crystal & symmetry & method & D$_{calc}$ [g cm⁻³] & formation energy ΔE$_{cp}$ relative to the most competing phases [meV per atom] & crystal binding energy relative to isolated atoms [eV atom⁻¹] & Fermi-level density of states [per eV per atom] \\
\hline
Nb3S4 & R-3 & r2SCAN+rVV10 & 4.55 & 240 & 5.73 & 0.56 \\